DFT results

When a Ga atom (neighbours O at 1.84, 1.85, 1.85 and 1.88 Å; nearest metal In at 3.06 Å) in amorphous In-Ga-Zn oxide (In:Ga:Zn = 4:1:1) (defect-free, quenched sample 7) is calculated with r2SCAN ΔSCF (remark: not checked against measurements; a learned potential made the glass), the core-level Ga 2p binding-energy shift (relative to its element's mean in the defect-free film) is 0.13 eV.

We ran DFT (PBEsol) on a 4-atom Nb cluster on Ag(111) (lowest form found, unreacted with the surface) (remark: the same calculation in r2SCAN+rVV10 missed its lab check) and found that its binding energy per atom against isolated adatoms (positive if bound) is 2.57 eV, its energy to detach one atom as an isolated adatom is 3.50 eV, its energy per atom relative to the bulk metal is 2.04 eV and its energy to split into adsorbed clusters of 2 and 2 atoms is 2.84 eV.